1. monoclinic Ga2O3, complex of Si substituting for Ga and Mg substituting for Ga (SiGa–MgGa), charge +1, spin 1/2, on the Ga site with 4 O at a mean 1.84 Å and the Ga site with 6 O at a mean 2.00 Å, about C1 symmetry, nucleus: Ga with 6 O at 1.94 to 2.09 Å, 2.09 Å from the atom with the most spin: PBEsol on HSE06 geometries e²qQ/h for ⁶⁹Ga 14.0 MHz, net unpaired spin inside the atomic Voronoi polyhedron -0.005 electrons
2. hexagonal GaN, complex of P substituting for N and Fe substituting for Ga (PN–FeGa), charge +1, spin 2, about C3v symmetry, nucleus: Ga with 4 N at 1.94 to 1.96 Å, 3.24 Å from the atom with the most spin, mean of 6 alike: DD-PBE0 on HSE06 geometries (remark: may be spin-contaminated) e²qQ/h for ⁶⁹Ga -6.02 MHz, net unpaired spin inside the atomic Voronoi polyhedron 0.011 electrons